DFT results

crystal & space group & theory & interband ε2 (0.5 eV) & interband ε2 (0.75 eV) & interband ε2 (1 eV) & interband ε2 (1.25 eV) & interband ε2 (1.5 eV) & interband ε2 (2 eV) \\
\hline
Ca$_{2}$Pd$_{4}$Ga$_{3}$ & Cmce, orthorhombic & r2SCAN meta-GGA & 106 & 67 & 38 & 28 & 22 & 13 \\